rhombohedral AlBP2 (R3m), [1-100], [0001] shear strain component = +2.4%
functional: B3LYP
theoretical band gap: 1.80 eV

TmBi2O4Br (P4/mmm), +1.5% biaxial strain in the (001) plane
functional: hybrid DFT (HSE06)
theoretical band gap: 0.00 eV

tetragonal FeBe3 (P4/mmm), -0.8% uniaxial strain parallel to [110]
functional: WC
remark: not the ground state
theoretical band gap: 0.00 eV

monoclinic BiGa3Se6 (Pm)
functional: r²SCAN+D3(BJ)
theoretical band gap: 0.24 eV

Ti4SnC2Se (P-6m2)
functional: hybrid DFT (HSE06)
theoretical band gap: 0.00 eV

triclinic Mg2Au4SeS7 (P1)
functional: DFT (r2SCAN)
theoretical band gap: 0.83 eV

RbCrF6 (R-3)
functional: hybrid DFT (HSE06)
remark: doubtful
theoretical band gap: 2.93 eV

orthorhombic Ti4Pt4Pb3Si (Pmm2)
functional: DFT (r2SCAN)
theoretical band gap: 0.74 eV

rhombohedral BeCdZn2S4 (R3m), (0001) in-plane biaxial strain of -1.5%
functional: DFT (r2SCAN)
theoretical band gap: 2.15 eV

HfTa3Si2 (Fmm2)
functional: hybrid DFT (HSE06)
theoretical band gap: 0.00 eV

Ag3AuS2 (R-3m)
functional: hybrid DFT (HSE06)
theoretical band gap: 2.69 eV

tetragonal InGa4P2As3 (I-4m2)
functional: HLE16
theoretical band gap: 1.01 eV

WTaAl10 (P312)
functional: hybrid DFT (HSE06)
theoretical band gap: 0.00 eV

orthorhombic carbon diselenide (Cmce), 1.5 GPa
functional: HISS
theoretical band gap: 2.73 eV

trigonal dihafnium nitride (P-3m1)
functional: HSE12s
theoretical band gap: 0.00 eV

HfCuGa (Immm)
functional: hybrid DFT (HSE06)
theoretical band gap: 0.00 eV

orthorhombic Mn4Zn3GaPb4 (Amm2)
functional: hybrid DFT (HSE06)
remark: not the ground state
theoretical band gap: 0.00 eV

AgTi4 (I4/mmm), +1.5% shear strain between [100] and [001]
functional: DFT (r2SCAN)
theoretical band gap: 0.00 eV

rhombohedral Na2SiSeO6 (R3)
functional: r²SCAN0
theoretical band gap: 6.60 eV

trigonal TaTi2Co9 (P-3m1)
functional: hybrid DFT (HSE06)
theoretical band gap: 0.00 eV

ZrPtS3Se (Cm)
functional: r²SCAN+D3(BJ)
theoretical band gap: 0.55 eV

trigonal ZrMn2O6 (P-31m), cell parameters taken from TiMn2O6
functional: PBEsol+DMFT
theoretical band gap: 2.35 eV

hexagonal Y2Au2Te (P-6m2)
functional: HSEsol
theoretical band gap: 0.00 eV

ScSbO4 (Cmmm), +1.6% uniaxial strain along [010]
functional: SCAN
theoretical band gap: 2.21 eV